r2SCAN run on AgSn₄ (Ccce, #68) finished: bulk modulus = 56 GPa